Computed values

Nb5GaSn2 (space group I4/mcm) / r²SCAN / real dielectric function ε_1(633 nm) 2.9 / imaginary part of the dielectric function at 633 nm 22